Simulation summary

crystal & space group & case & functional & remark & result \\
\hline
W$_{2}$Mo$_{3}$S$_{10}$ & Cm & isolated sheet, 2L & vdW-DF-cx & doubtful & CBM depth below vacuum 4.37 eV \\
LaN$_{2}$ & I4/mmm & carbon atom occupying a nitrogen lattice site, 6.25% C substitution & DFT-HSE06 & - & N(E) within ~0.4 eV of E$_{F}$ 0.418 states/eV per atom \\
ScInGa2N4 & R-3m & neutral Ga-on-In antisite, 32-atom cell, from the pure elements & r²SCAN-L & doubtful: it includes the strain energy of another functional's geometry & E$_{f}$ -0.47 eV \\
La$_{4}$CSe$_{3}$ & P2/c & (110) surface, slab thickness = 10.7 Å & MS-PBEl & doubtful: it includes the strain energy of another functional's geometry & γ$_{surf}$ 0.68 J/m^2 \\
CrRu2Zn & P4/mmm & (110) surface, 4.1 Å film & DFT-HSE06 & - & workfunction 4.67 eV \\
Ti$_{6}$Nb$_{3}$Fe$_{2}$Co & Cmmm & - & DFT-PBEsol & - & calculated bandgap 0.00 eV \\
LaAgPb & P6$_{3}$mc & (11$\bar{2}$0) surface, slab thickness = 4.9 Å & SOGGA & doubtful: the gap is so narrow that the bands may be crossed or inverted & calculated bandgap 0.07 eV \\
CaAgSb & Pnma & (010) surface, slab thickness = 6.8 Å & DFT (LDA) & - & calculated bandgap 0.33 eV \\
Ta$_{2}$MoAlN$_{2}$ & P2$_{1}$/m & neutral vacant nitrogen site (next to 1 Mo and 5 Ta), 24-atom supercell & DFT-r2SCAN & - & average nearest-neighbor outward relaxation at the defect site -0.041 Å; greatest distance moved by any host atom 0.127 Å \\
orthorhombic beryllium silicon nitride & Pna2$_{1}$ & chromium atom occupying a silicon lattice site, 1 of 8 replaced & DFT-PBEsol & - & total magnetic moment per cell 2 Bohr magnetons; maximum local spin moment 1.606 Bohr magnetons \\
CoNiInSb & Pmma & neutral interstitial boron atom, 32-atom supercell & DFT-PBEsol & - & N(E) within ~0.4 eV of E$_{F}$ 0.651 states/eV per atom; spin polarization around the Fermi energy -16.66 %; maximum local spin moment 0.891 Bohr magnetons \\
Hf2Pt3Ni3 & P63/mmc & Y substituting for Hf (site 2 of 2), 1 in 12 & rVV10 & - & N(E) within ~0.4 eV of E$_{F}$ 0.361 states/eV per atom \\
Ru4FeAl5 & P4/mmm & (110) surface, 6.3 Å film & DFT-HSE06 & doubtful & workfunction 4.85 eV \\
NpOS & P4/nmm & (100) surface, slab thickness = 3.7 Å & DFT-PBEsol & - & maximum local spin moment 2.608 Bohr magnetons \\
NiZnGa & P4$_{2}$/mmc & neutral vacant nickel site, relative to the pure elements, supercell of 24 atoms & DFT-r2SCAN & - & E$_{f}$ 1.49 eV \\
MgHgO$_{2}$ & R$\bar{3}$m & - & DFT-r2SCAN & - & Voigt–Reuss–Hill shear modulus 29.67 GPa; VRH Young's modulus 81.49 GPa; ν$_{VRH}$ 0.373 \\
SrMg$_{2}$CrN$_{4}$ & Pmn2$_{1}$ & phosphorus atom occupying a nitrogen lattice site (site 1 of 3), 1 of 16 replaced & DFT-HSE06 & - & energy of substitution 0.83 eV \\
Sc$_{4}$BBr$_{3}$Cl$_{2}$ & P$\bar{1}$ & - & r²SCAN+SOC & - & N(E) within ~0.4 eV of E$_{F}$ 0.377 states/eV per atom \\
Zr$_{5}$Sn$_{3}$C & P6$_{3}$/mcm & neutral vacant zirconium site (17-fold site), 36-atom supercell & HISS & doubtful: the average over energy may be far from the value at the Fermi level itself, and can even change the other way & N(E) within ~0.4 eV of E$_{F}$ 0.431 states/eV per atom \\
Hf$_{2}$CoNi$_{2}$Si$_{4}$ & P3m1 & neutral interstitial silicon, 36-atom supercell & DFT-PBEsol & - & N(E) within ~0.4 eV of E$_{F}$ 0.448 states/eV per atom \\
Cs$_{3}$ClBr$_{2}$ & P$\bar{3}$m1 & (10$\bar{1}$0) surface, slab thickness = 8.7 Å & HISS & - & CBM depth below vacuum 1.51 eV \\
chalcopyrite-type CuPN$_{2}$ & - & nickel atom occupying a copper lattice site, 1 of 16 replaced & DFT-PBEsol & doubtful & calculated maximum bandgap in the neighbourhood of the Fermi energy 0.880 eV \\
NbFeGe & Pnma & (010) surface, 9.5 Å film & r²SCAN+rVV10 & - & workfunction 4.50 eV \\
Pd3Ni7 & C2/m & (100) surface, 19.1 Å film & DFT-r2SCAN & - & γ$_{surf}$ 2.01 J/m^2 \\
Y$_{4}$ZnAl$_{3}$ & P4/mmm & (110) surface, slab thickness = 10.0 Å & DFT-PBEsol & - & workfunction 3.44 eV \\
Mn2Al5Cd7 & C2 & - & PBEsol+DMFT & - & largest paramagnetic-state d-shell local moment at long times 2.464 Bohr magnetons; highest instantaneous on-site magnetic moment of the d electrons 2.908 Bohr magnetons \\
Mg$_{2}$CrMn$_{3}$S$_{8}$ & R$\bar{3}$m & neutral vacant manganese site, 28-atom supercell & DFT-PBEsol & - & N(E) within ~0.4 eV of E$_{F}$ 0.528 states/eV per atom; spin polarization around the Fermi energy -29.11 %; total magnetic moment per cell 18.48 Bohr magnetons; maximum local spin moment 2.717 Bohr magnetons \\
trigonal IrCoCu2Al6 intermetallic & P3m1, #156 & neutral vacant cobalt site (VCo), 40-atom cell, μ_i = μ_i(pure element) & MACE-MPA-0 (machine-learned potential) & - & E$_{f}$ 1.86 eV \\
Pd$_{7}$Ag$_{6}$ & R$\bar{3}$m & - & DFT-HSE06 & doubtful: it includes the strain energy of another functional's geometry & ΔE$_{f}$ -0.04 eV atom⁻¹ \\
half-Heusler ScNiBi & F$\bar{4}$3m & (110) surface, slab thickness = 10.9 Å & DFT-PBEsol & - & workfunction 3.84 eV \\
A15 Nb$_{3}$In & - & vanadium atom occupying an indium lattice site, 25% V substitution & LAK & - & N(E) within ~0.4 eV of E$_{F}$ 1.058 states/eV per atom \\
BaAgIn$_{6}$ & P4/mmm & platinum atom occupying a silver lattice site, 1 of 4 replaced & MACE-MPA-0 (machine-learned potential) & - & energy of substitution -1.21 eV \\